DFT results

Within DFT-LDA, the (001) surface of Co3Se4 (C2/m) (10.6 Å film) (remark: doubtful) is found to have a work function Φ of 5.06 eV.
The (010) surface of In2GaPSb2 (Imm2) (13.3 Å film) was studied in DFT (PBE), where its work function Φ equals 4.44 eV.
The (101) surface of cupric oxide (P4₂/mmc, No. 131) (10.1 Å film) was studied in DFT (PBEsol), where its work function Φ equals 5.48 eV. Measurements on CuO (C2/c) find a work function of 5.34 eV (photoelectric threshold of semiconductor, surface possibly not fully clean).
Within r2SCAN meta-GGA, the (112̄0) surface of InAgNi (P3m1, No. 156) (8.9 Å film) is found to have a work function Φ of 4.44 eV.